When ordered Cd$_{0.5}$Zn$_{0.5}$SnAs$_2$ (I-4) is calculated with HSE06+D3, the net magnetic moment is 0.0 μB/atom.
When chalcopyrite CdSb$_2$Sn is calculated with r2SCAN+rVV10, the net magnetic moment is 0.0 μB/atom.
When K4SnO4 (P-1) is calculated with DFT (r2SCAN), the net magnetic moment is 0.0 μB/atom.
When BaLi$_2$S$_4$Sn (I-42m) is calculated with r2SCAN+rVV10, the net magnetic moment is 0.0 μB/atom.
We ran r2SCAN+rVV10 on wurtzite-derived Mg2SbN3 (Cmc21) and found that its net magnetic moment is 0.0 μB/atom.
When LuAl7Ta16O48 (Fmmm) is calculated with DFT (r2SCAN), the net magnetic moment is 0.0 μB/atom.
When ordered Mg$_{0.4}$Zn$_{0.6}$Se$_{0.2}$S$_{0.8}$ (Cm) is calculated with DFT (r2SCAN), the net magnetic moment is 0.0 μB/atom.
When Pd$_3$Se$_2$ (Cmcm) is calculated with DFT (r2SCAN), the net magnetic moment is 0.0 μB/atom.
We ran DFT (r2SCAN) on half-Heusler MgPtSb (F-43m) and found that its net magnetic moment is 0.0 μB/atom.
When Co$_2$FeGe$_2$ (Pmma) is calculated with DFT (r2SCAN) (remark: the magnetic order is undecided), the net magnetic moment is 0.7 μB/atom.
We ran DFT (r2SCAN) on CrO$_{32}$Sc$_7$V$_8$ (C2) (remark: the magnetic order is undecided) and found that its net magnetic moment is 0.1 μB/atom.
We ran DFT (r2SCAN) on Ge$_{15}$O$_{48}$RhSn$_8$ (P1) (remark: the magnetic order is undecided) and found that its net magnetic moment is 0.0 μB/atom.